Formula & System & Theory & Remark & Initial-state Ga 1s core-level binding energy shift relative to the Ga average in the defect-free film [eV] & Initial-state chemical shift of the Ga 1s XPS binding energy from the same atom's defect-free value [eV] \\
\hline
low-density amorphous structure of InGaZnO4 at 5.24 grams per cubic centimetre & Ga atom (bonded to 4 O; 2.76 Å from the defect) at an O vacancy (charge +2; the missing O was bonded to 2 Ga and 1 Zn; nearest metals Zn at 1.7 Å, Ga at 2.6 Å, Ga at 2.8 Å, Ga at 3.6 Å and Ga at 3.7 Å) & DFT (r2SCAN) & not checked against measurements; a learned potential made the glass; includes a lasting rearrangement of the glass; without the cell's charged background, about 0.2 eV higher per unit of positive charge; with the core hole its sign may differ & 0.41 & 0.28 \\